{"compound": "Ag₃H₄LiPd₂ (010) surface", "space_group": "No. 38", "system": "thickness t = 4.6 Å", "method": "PBEsol", "work function [eV]": 4.43}
{"compound": "Cu₃Ni₂ (001) surface", "space_group": "No. 12", "system": "thickness t = 3.9 Å", "method": "PBEsol", "work function [eV]": 4.71}
{"compound": "GaSbTi (100) surface", "space_group": "No. 43", "system": "thickness t = 6.7 Å", "method": "PBE", "work function [eV]": 4.13}
{"compound": "PdPtTe₄ (010) surface", "space_group": "No. 14", "system": "thickness t = 13.5 Å", "method": "LDA", "work function [eV]": 4.75}
{"compound": "MnFe6", "space_group": "C2/m", "system": "(100) surface, 4.4 Å film", "method": "PBEsol", "work function [eV]": 3.92}
{"compound": "MnS₂Zn", "system": "(110) film, film thickness ~7 Å, {100}-oriented with respect to the parent cubic axes, Mg in place of the outermost Mn", "method": "r²SCAN", "remark": "doubtful", "work function [eV]": 3.90}
{"compound": "Ni₂Ge (dinickel germanide)", "space_group": "No. 62", "system": "(010) surface, thickness t = 3.8 Å", "method": "PBE", "work function [eV]": 4.68}
{"compound": "hafnium nickel tin half-Heusler (110) surface", "system": "thickness t = 6.5 Å", "method": "PW91", "work function [eV]": 4.06}
{"compound": "NbWGeSi3", "space_group": "Amm2", "system": "(010) surface, 9.2 Å film", "method": "optB88-vdW", "work function [eV]": 4.22}
{"compound": "Nb₂SSe₂Te", "system": "sheet", "method": "PBE", "remark": "doubtful", "work function [eV]": 4.93}
{"compound": "NbSeTe", "space_group": "No. 164", "system": "sheet, N = 5 layers", "method": "PBE+D3(BJ)", "remark": "doubtful", "work function [eV]": 5.32}
{"compound": "CoGeNiSi (010) surface", "space_group": "No. 26", "system": "thickness t = 5.8 Å", "method": "revPBE", "work function [eV]": 3.87}